Computed values

[r2SCAN+rVV10 with HSE06 band edges] ordered Ga0.5Al0.5Sb (P-4m2, #115), hafnium dopant on a gallium site (Hf_{Ga}), ordered phase of the alloy (remark: spin-orbit coupling matters here, and is left out; less sure for a partly filled d or f shell; this method missed its lab check): transition level ε(0/+) measured from the VBM = 0.83 eV, donor ionization energy (0/+) = 0.26 eV
[LAK on r2SCAN geometries] crystalline BAs (F-43m) containing 6.25 Se_As impurities per hundred As sites (2.3×10²¹ cm⁻³), neutral dopants in a periodic supercell, undoped r2SCAN lattice parameters, without SOC (remark: the same calculation in HSE06 missed its lab check): calculated change in the gap between the host-like VBM and CBM on doping = -0.023 eV
[LAK on r2SCAN geometries] amorphous In-Ga-Zn oxide (In:Ga:Zn = 4:1:1), O atom (bonded to 4 In; 2.75 Å from the defect) at an O vacancy (charge 0; the missing O was bonded to 4 In; nearest metals In at 1.6 Å, In at 1.9 Å, In at 2.0 Å, In at 2.7 Å and In at 3.6 Å) (remark: such values missed their lab check; a learned potential made the glass): ¹⁷O QCC (C_Q) = -2.86 MHz
[hybrid DFT (HSE06)] hexagonal La2O3 (P-3m1, #164), nitrogen-nitrogen pair (N_{O}–N_{O}), charge +1, spin 1/2, on the O site with 6 La at a mean 2.73 Å and the O site with 4 La at a mean 2.39 Å, about Cs symmetry, nucleus: N with 1 N at 1.36 Å and 3 La at 2.34 to 2.50 Å, part of the defect, 1.36 Å from the atom with the most spin (remark: this charge is never the stable one): spin-up minus spin-down p occupation in the atom's PAW sphere = 0.233 electrons
[r2SCAN on HSE06 geometries] monoclinic HfO2 (P21/c, #14), zirconium-sulfur pair (Zr_{Hf}–S_{O}), charge +1, spin 1/2, on the O site with 3 Hf at a mean 2.08 Å, about C1 symmetry, nucleus: O with 1 Zr at 2.06 Å and 2 Hf at 2.10 to 2.15 Å, 3.0 Å from the atom with the most spin (remark: this charge is never the stable one; in a test radical the isotropic part was over 25% off the all-electron value): ¹⁷O hyperfine coupling (Axx + Ayy + Azz)/3 = -7.31 MHz, anisotropic ¹⁷O hyperfine coupling constant b (A∥ = a + 2b) = -4.06 MHz
[r2SCAN+rVV10//rev-vdW-DF2] HCOOH* → COOH* + H* on Ru(0001) with 1.9 chd per nm², 1.59 nm² cell, chd: 1,3-cyclohexadiene (remark: the same calculation in rev-vdW-DF2 missed its lab check on clean surfaces' barriers; any barrier to entering the layer is left out): energy of the activated complex relative to the reactant in the gas phase = -0.70 eV
[r2SCAN with HSE06 band edges] HfSiO4 (I41/amd), interstitial Ar (remark: the carriers may be the host's own; a lower state may be missing; the guest may have taken a host atom's site): ZPL position for electron capture by a center of charge +2 = 5.34 eV, reorganisation energy λ for electron capture by a centre of charge +2 = 3.94 eV, emission linewidth at 300 K for electron capture by the +2 charge state = 1.36 eV
[LAK ΔSCF on r2SCAN geometries] amorphous oxide with a metal composition of In:Ga:Zn = 2:3:1, O atom (neighbours Ga at 1.84 Å (which has 4 O), Ga at 1.95 Å (4 O), In at 2.12 Å (6 O); 2.35 Å from the defect) at interstitial H (charge -1; as H on metal; nearest metals Zn at 1.6 Å, Ga at 1.7 Å, Ga at 3.2 Å, Ga at 3.5 Å and Zn at 3.6 Å) (remark: not checked against measurements; a learned potential made the glass; usually not the lowest form at this charge; without the cell's charged background, about 0.2 eV higher per unit of positive charge): O 1s core-level binding energy shift relative to the O average in the defect-free film = -0.47 eV
[RPBE//r2SCAN+rVV10] (111)-oriented CdF2 surface, ligand transfer F* + BCl3 → Cl* + BFCl2, which hands Cl to a top Cd atom (originally bonded to 7 F), surface unit cell of 1.50 nm² (remark: r2SCAN+rVV10 missed its lab check on barriers; a barrierless path may exist; a more strongly bound state lies off this path; the saddle may be that of another motion): overall energy barrier, desorption included (largest energy rise from any state to any later state) = 0.13 eV
[DFT-PBEsol] Pt (Fm-3m), Co on Pt's site at the 1/2⟨110⟩ 60° dislocation, Burgers vector 1/2⟨110⟩, line along ⟨110⟩, glide plane (111), one defect per 8.3 Å of line (remark: the same calculation in r2SCAN missed its lab check in other metals): defect–dislocation interaction energy, with attraction counted as positive = 0.05 eV
[r2SCAN+rVV10] β-Si3N4(0001) with 6.0 surface NH2 and 6.0 surface NH species per square nanometre, reaction N-SiH(NMe2)2* + NH2 → N-SiH(NH2)(NMe2)* + NMe2 (ligand's substitution by a radical; following N-H* + SiH(NMe2)3 → N-SiH(NMe2)2* + HNMe2; the grafted Si is bonded to one NH of the surface), surface cell area 1.50 nm²: r(Si-N), bond formed, in the product geometry = 1.71 Å
[PBEsol on HSE06 geometries] beta-Ga2O3 (C2/m, #12), lithium-calcium pair (Li_{i}–Ca_{Ga}), charge +1, spin 1/2, on the Ga site with 6 O at a mean 2.00 Å, about C1 symmetry, nucleus: Ga with 6 O at 1.94 to 2.07 Å, 4.39 Å from the atom with the most spin (remark: the isotropic part lacks core polarization): Fermi contact term for ⁶⁹Ga = -11.9 MHz, dipolar hyperfine coupling T(⁶⁹Ga) (A∥ = A_iso + 2T) = 0.81 MHz